compound	space group	case	lab value	method	remark	result
PdAu2Sn4 (010)	C2/m	10.4 Å film	-	HSE06 hybrid DFT	-	E_vac − E_F 4.50 eV
WN	Pm-3m	(110) surface, 6.7 Å film	WN (phase not stated): work function 5 eV (capacitor top electrode material)	DFT (PBEsol)	-	E_vac − E_F 3.64 eV
IrPd5 (11-20)	P-6m2	4.1 Å film	-	vdW-DF3-opt2	-	E_vac − E_F 5.09 eV
HfCo2B2	I4/mmm	-	-	mBEEF	-	DOS near E_F (about ±0.2 eV) 0.324 states/eV per atom
ordered GaTe0.25Se0.75	P63mc	Ge-for-Ga substitution (Ge_Ga) (site 1 of 4), 12.5% Ge	-	r2SCAN+D3(BJ)	-	⟨d⟩ from the doped site to its 4 NNs 2.666 Å; relative change in volume per atom -1.482 %
Y2Au3Zn4Al	C222	-	-	HSE06 hybrid DFT	-	DOS near E_F (about ±0.4 eV) 0.391 states/eV per atom
Sr2PdAg3Ga4	P-4m2	-	-	r2SCAN meta-GGA	doubtful: the k-mesh, or the interpolation on it, may be too coarse	a 4.426 Å; c-axis length 10.90 Å
Zn4HfSnO8	P2/m	F substituting for O (next to 2 Sn and 2 Zn), 1 in 16	-	r2SCAN+D3(BJ)-ATM	-	substitutional energy 0.89 eV
ordered HfAs0.5P0.5	R3m	Sc-for-Hf substitution (Sc_Hf) (site 2 of 2), 1 in 26	-	r2SCAN meta-GGA	-	substitutional energy -0.43 eV
chalcopyrite CuTlS2	I-42d	neutral Tl-on-S antisite (Tl_S), 32-atom cell, from the pure elements	-	PBEsol+D3	doubtful: it includes the strain energy of another functional's geometry	energy of formation 1.12 eV
TiNb	P4/nmm	-	-	PET-OMat-S (machine-learned potential)	-	volume per atom 17.8 Å³/atom
CdIn4As4Se (11-20)	R3m	6.5 Å film	-	HSE06 hybrid DFT	-	electron affinity (EA) 4.21 eV
FeCo4Ni3 (11-20)	R3m	6.1 Å film	-	DFT (PBEsol)	-	DOS near E_F (about ±0.2 eV) 1.233 states/eV per atom; spin polarization ratio near the Fermi energy -67.67 %; largest local spin magnetic moment μ_spin 2.927 μB
Ni6AuAg3Sn2	P3m1	-	-	r2SCAN meta-GGA	-	ΔH_f 0.09 eV/atom
Rb6TaNbSe6Te2	Cm	-	-	HSE06 hybrid DFT	-	ρ 4.027 g cm⁻³; mean distance to the closest neighbouring atom 2.818 Å; a 13.13 Å; b-axis lattice constant 10.85 Å; c-axis length 8.772 Å; β angle of the conventional unit cell 90.03 deg
FeGe2	I4/mcm	In-for-Ge substitution (In_Ge), 1 in 16	-	DFT-LDA	doubtful	total magnetic moment per cell 9.188 μB